First-principles data

Crystal	System	Method	Remark	Log10 of the net rate per site in s⁻¹, ignoring competing reactions (150 °C)	Log10 of the net rate per site in s⁻¹, ignoring competing reactions (250 °C)	Log10 of the net rate per site in s⁻¹, ignoring competing reactions (350 °C)	Log10 of the net rate per site in s⁻¹, ignoring competing reactions (450 °C)
(101) surface of α-cristobalite SiO<sub>2</sub> with 4.9 Si–H bonds per nm²	reaction Si-H* + MoCl5 → Si-Cl* + MoHCl4, supercell area 1.63 nm², p<sub>gas</sub> = 10 Pa	transition-state theory on rev-vdW-DF2//r²SCAN+rVV10	this method missed its lab check on sticking probabilities	-7.0	-5.8	-5.0	-4.4